Computed values

Na2Pt(OH)6 [P-3] / r2SCAN+rVV10 / rms displacement of Na along c at 298 K 0.129 Å / root-mean-square displacement of sodium perpendicular to the c axis at 298 K 0.106 Å / rms displacement of Pt along c at 298 K 0.086 Å / root-mean-square displacement of platinum perpendicular to the c axis at 298 K 0.083 Å / rms displacement of O along c at 298 K 0.106 Å / root-mean-square displacement of oxygen perpendicular to the c axis at 298 K 0.107 Å
gugiaite (Ca2BeSi2O7) / r2SCAN meta-GGA / rms displacement of Ca along c at 298 K 0.079 Å / root-mean-square displacement of calcium perpendicular to the c axis at 298 K 0.090 Å / rms displacement of Be along c at 298 K 0.082 Å / root-mean-square displacement of beryllium perpendicular to the c axis at 298 K 0.075 Å / rms displacement of Si along c at 298 K 0.062 Å / root-mean-square displacement of silicon perpendicular to the c axis at 298 K 0.064 Å